BaEuFe$_{2}$O$_{5}$ [P4/mmm]
functional: r2SCAN+U
⟨q$_{Bader}$⟩(Ba): 1.56 e
⟨q$_{Bader}$⟩(Eu): 1.88 e
⟨q$_{Bader}$⟩(Fe): 1.67 e
⟨q$_{Bader}$⟩(O): -1.36 e

Ag$_{2}$Au$_{4}$Zn$_{9}$ [P$\bar{3}$m1]
functional: r²SCAN
⟨q$_{Bader}$⟩(Ag): -0.02 e
⟨q$_{Bader}$⟩(Au): -0.81 e
⟨q$_{Bader}$⟩(Zn): 0.36 e